First-principles data

| compound | space group | method | quadratic spin-wave dispersion coefficient [meV Å²] | micromagnetic exchange stiffness [pJ/m] |
|---|---|---|---|---|
| V2CrFe | No. 225 | r2SCAN | 10000 | 45 |
| Ag2HgRhF8 | P2/m | r2SCAN | 217 | 0.49 |
| Cr2CoIr5 | No. 38 | r2SCAN | 5080 | 15 |
| Cs3Cr2Br7 | I4/mmm | r2SCAN | 141 | 1.1 |
| HfFeGe | Pnma | r2SCAN | 624 | 11 |
| V5Ru4Rh | No. 123 | r2SCAN | 1340 | 20 |
| La5Sn3Se | P63/mcm | r2SCAN | 816 | 1.1 |
| Na2MnOsO6 | No. 87 | r2SCAN | 521 | 6.3 |
| Sc6AlSb2 | No. 189 | r2SCAN | 543 | 6.0 |
| Cu3SnO4 | No. 121 | r2SCAN | 504 | 2.1 |
| YCo3ZnB | No. 191 | r2SCAN | 581 | 6.9 |
| PbCrO3 | Pm-3m | r2SCAN | 233 | 3.3 |
| Ba3Fe2InO9 | P-3m1 | r2SCAN | 347 | 5.0 |
| Cs4NaCr3Br12 | No. 229 | r2SCAN | 431 | 3.1 |
| TiV2Rh | No. 216 | r2SCAN | 2340 | 13 |
| Ac6SbO12 | No. 148 | r2SCAN | 764 | 0.89 |
| Ti3Cu3Ga2 | No. 47 | r2SCAN | 139 | 0.83 |
| Rb2K2F5 | No. 64 | r2SCAN | 126 | 0.29 |
| BaPdAsO6 | P312 | r2SCAN | 276 | 0.85 |
| Cs3Na2ZnF9 | No. 164 | r2SCAN | 257 | 0.81 |
| half-Heusler NbCoSb | - | r2SCAN | 728 | 5.5 |
| BaGdO3 | No. 167 | r2SCAN | 247 | 7.1 |
| In2Rh2O7 | Fd-3m | r2SCAN | 562 | 3.7 |
| V5Ru2Rh | No. 139 | r2SCAN | 1300 | 9.2 |